Compound & System & Functional & mag. moment on the SiHCl (atomic spheres, 13.74 fs) [μB] & mag. moment on the SiHCl (atomic spheres, 26.93 fs) [μB] & mag. moment on the SiHCl (atomic spheres, 46.73 fs) [μB] & mag. moment on the SiHCl (atomic spheres, 86.33 fs) [μB] & mag. moment on the SiHCl (atomic spheres, 144.73 fs) [μB] & mag. moment on the SiHCl (atomic spheres, 197.07 fs) [μB] \\
\hline
Si₀.₅Ge₀.₅(100)(2×1) with one H at each end of every dimer, after taking up 3.3 × 10¹⁴ HCl/cm² & recoil ejection of SiHCl from the surface, kick along the outward normal to the group SiHCl as a whole, which has 2 Si-Ge bonds to the surface and whose Si lies 3.49 Å below the highest atom, 1.22 nm² cell at 0 K, one trajectory after a recoil of 5.953 eV & r2SCAN molecular dynamics & 0.00 & 0.00 & 0.00 & 0.00 & 0.00 & 0.00 \\